rev-vdW-DF2//r2SCAN+rVV10 run on clean (110) facet of W, reaction MoCl5 → MoCl4* + Cl* at a full inhibitor layer of (3-aminopropyl)triethoxysilane (bound by APTES → SiC7H18NO2* + C2H5O*; 1.3 per nm²), less one molecule per cell,, 1.48 nm² supercell (remark: not checked against measurements; its electronic state is in doubt) finished: E_a from the adsorbed state = 0.08 eV
r2SCAN+rVV10 run on amorphous WO3 with 4.1 OH per nm² (a model of tungsten's native oxide), carrying the product of Mo(PhEt)2 → Mo(PhEt)* + PhEt, reaction Mo(PhEt)* + H2 → Mo(H2)* + PhEt, 1.46 nm² supercell (remark: not checked against measurements; a lower path may exist; from a constrained structure, not a true saddle; one patch of a glass that a learned potential made; the precursor's own reaction is doubtful) finished: E_a from the adsorbed state = 1.23 eV, E_TS relative to the separated reactants = 1.12 eV
optB88-vdW//r2SCAN+rVV10 run on clean (111) facet of Cu, reaction Ru(C6H6)(chd) → C12H13Ru* + H* (by C-H scission; Ru(C6H6)(chd) = (benzene)(1,3-cyclohexadiene)ruthenium), 0.88 nm² supercell (remark: r2SCAN+rVV10 missed its lab check on barriers) finished: E_a from the adsorbed state = 1.04 eV, E_TS relative to the separated reactants = 0.23 eV
rev-vdW-DF2//r2SCAN+rVV10 run on amorphous MoO3 with 4.1 OH per nm² (a model of molybdenum's native oxide), carrying the product of O-H* + Ru(C6H6)(chd) → O-Ru(C6H6)(chd·H)*, reaction Ru(C6H6)(chd·H)* + H2 → Ru(chd·H)(H2)* + C6H6, 1.46 nm² supercell (remark: not checked against measurements; a lower path may exist; from a constrained structure, not a true saddle; its electronic state is in doubt; one patch of a glass that a learned potential made; the precursor's own reaction is doubtful) finished: E_a from the adsorbed state = 1.46 eV, E_TS relative to the separated reactants = 1.34 eV